First-principles data

compound & symmetry & system & theory & remark & result \\
\hline
corundum (Al$_2$O$_3$) & - & molybdenum at the aluminum position (MoAl), energetically preferred configuration in each charge state & DD-r²SCAN & the supercell may bias an open shell's anisotropy; not checked against measurements & P$_{min}$ (q = -1, E$_F$ at VBM), lowest principal value of the elastic dipole tensor P$_{ij}$ (P > 0 for expansion) 9.9 eV; intermediate principal double-force moment of the defect (elastic dipole, positive = expansive), charge -1, Fermi level at the top of the valence band 24.1 eV; most positive principal value of the elastic dipole tensor for charge state -1, Fermi level pinned at the VBM (positive for an expansive defect) 24.1 eV \\
beta-Ga$_2$O$_3$ & No. 12 & germanium interstitial defect ($\mathrm{Ge_{i}}$), in the most stable geometry along its diffusion pathway & PBEsol & a rival form or path lies close; not checked against measurements & P$_{min}$ (q = +2, E$_F$ at VBM), lowest principal value of the elastic dipole tensor P$_{ij}$ (P > 0 for expansion) 18.7 eV; intermediate principal double-force moment of the defect (elastic dipole, positive = expansive), charge +2, Fermi level at the top of the valence band 19.0 eV; most positive principal value of the elastic dipole tensor for charge state +2, Fermi level pinned at the VBM (positive for an expansive defect) 22.2 eV \\
HfZrO4 & Pc & W on Hf's site next to a vacancy of Zr, an ordered alloy, in its lowest form at each charge & HSE06 & the supercell may bias an open shell's anisotropy; not checked against measurements & P$_{min}$ (q = -4, E$_F$ at VBM), lowest principal value of the elastic dipole tensor P$_{ij}$ (P > 0 for expansion) 0.8 eV; intermediate principal double-force moment of the defect (elastic dipole, positive = expansive), charge -4, Fermi level at the top of the valence band 15.4 eV; most positive principal value of the elastic dipole tensor for charge state -4, Fermi level pinned at the VBM (positive for an expansive defect) 17.4 eV \\
4H-SiC & - & pair made of a missing carbon atom and boron at the carbon position (VC–BC), in the most stable geometry along its diffusion pathway & r²SCAN & a rival form or path lies close; not checked against measurements & P$_{min}$ (q = -1, E$_F$ at VBM), lowest principal value of the elastic dipole tensor P$_{ij}$ (P > 0 for expansion) -9.6 eV; intermediate principal double-force moment of the defect (elastic dipole, positive = expansive), charge -1, Fermi level at the top of the valence band 0.4 eV; most positive principal value of the elastic dipole tensor for charge state -1, Fermi level pinned at the VBM (positive for an expansive defect) 21.5 eV \\
zincblende SiGe & - & pair made of an oxygen interstitial defect and an oxygen interstitial defect ($\mathrm{O_{i}}$–$\mathrm{O_{i}}$), alloy with ordered site occupancies, energetically preferred defect structure taken separately for each charge & r²SCAN & not checked against measurements & lowest eigenvalue of the elastic dipole tensor in charge state 0 (positive for lattice expansion) 4.9 eV; middle principal value of the elastic dipole tensor P$_{ij}$ at q = 0 (positive = expands the crystal) 10.8 eV; highest principal component of the elastic dipole tensor, P$_{max}$ (charge state 0, positive for expansion of the host) 16.9 eV \\
AlN & - & pair made of a missing aluminum atom and iron at the aluminum position (VAl–FeAl), in the most stable geometry along its diffusion pathway & HSE06 & a rival form or path lies close; the supercell may bias an open shell's anisotropy; not checked against measurements & P$_{min}$ (q = -3, E$_F$ at VBM), lowest principal value of the elastic dipole tensor P$_{ij}$ (P > 0 for expansion) -9.9 eV; intermediate principal double-force moment of the defect (elastic dipole, positive = expansive), charge -3, Fermi level at the top of the valence band 26.7 eV; most positive principal value of the elastic dipole tensor for charge state -3, Fermi level pinned at the VBM (positive for an expansive defect) 26.7 eV \\
m-ZrO$_2$ & - & pair made of carbon at the oxygen position and carbon at the oxygen position (CO–CO), energetically preferred configuration in each charge state & DD-r²SCAN & not checked against measurements & lowest eigenvalue of the elastic dipole tensor in charge state 0 (positive for lattice expansion) 2.2 eV; middle principal value of the elastic dipole tensor P$_{ij}$ at q = 0 (positive = expands the crystal) 8.9 eV; highest principal component of the elastic dipole tensor, P$_{max}$ (charge state 0, positive for expansion of the host) 21.2 eV \\
β-Si$_3$N$_4$ & No. 176 & missing nitrogen atom (VN), energetically preferred configuration in each charge state & HSE06 & the supercell may bias an open shell's anisotropy; not checked against measurements & lowest eigenvalue of the elastic dipole tensor in charge state 0 (positive for lattice expansion) -11.1 eV; middle principal value of the elastic dipole tensor P$_{ij}$ at q = 0 (positive = expands the crystal) -3.6 eV; highest principal component of the elastic dipole tensor, P$_{max}$ (charge state 0, positive for expansion of the host) 4.4 eV \\